crystal  space group  functional  average DOS within approximately ±0.2 eV of the Fermi level [states/eV per atom]  mean magnitude of the group velocity on the Fermi surface [10⁵ m/s]
NbTaC2  P4/mmm  rSCAN  0.324  8.856